Computed values

Formula, Symmetry, Theory, Volume-specific absorption cross-section σ_abs/V of a small sphere in H₂O (400–700 nm) [μm²/μm³], Volume-specific absorption cross-section σ_abs/V of a small sphere in H₂O (700–1350 nm) [μm²/μm³]
orthorhombic GeTe2 (germanium ditelluride), "Ibam, #72", r2SCAN+rVV10, 10, 3.5